Simulation summary

We ran r2SCAN+rVV10 on triclinic C26H14Cl2N2O4 in P-1, triclinic and found that its B/G is 1.95, its longitudinal wave velocity is 5.12 km s⁻¹, its shear sound velocity is 2.82 km s⁻¹, its average sound velocity is 3.15 km s⁻¹, its Debye temperature is 428 K and its amorphous limit of the lattice thermal conductivity is 1.2 W/m·K.

We ran DFT (r2SCAN) on monoclinic CoPt5 in C2/m, monoclinic and found that its rigidity modulus is 90.1 GPa, its Young's modulus is 241 GPa, its Poisson's ratio ν is 0.34, its density is 19.3 g cm⁻³, its hydrostatic bulk modulus is 249 GPa and its universal anisotropy index (5G_V/GR + KV/KR − 6) is 0.35.